Simulation summary

- SnCu3 in P6_3/mmc, +3% uniaxial strain along [1-100]: r2SCAN lattice constant a 5.640 Å, density 9.051 g/cm³, mean distance to the nearest neighbour 2.610 Å, shortest distance from Sn to its first shell of neighbours 2.717 Å, longest distance from Sn to its first shell of neighbours 2.824 Å, mean transverse strain -1.034 % [experimental value: unstrained SnCu3 (orthorhombic Cu3Ti type, Pmmn): density = 8.9 g/cm³]
- W3HfC2 in P6_3/mmc, -2% biaxial strain in the (0001) plane: PBEsol lattice constant a 2.977 Å, lattice constant c 20.15 Å, density 16.19 g/cm³, mean distance to the nearest neighbour 2.254 Å, shortest distance from Hf to its first shell of neighbours 2.977 Å, longest distance from Hf to its first shell of neighbours 3.050 Å